Crystal	System	Functional	Remark	Vertical emission energy for radiative electron capture at charge state +3 [eV]	Vertical photoionization energy for hole emission from charge state +3 [eV]
sapphire (alumina)	Cu_i, spin-polarized, total moment 2 μB at charge state +3 and 1 μB at charge state +2	r2SCAN	such energies were too low in their lab check	5.48	1.67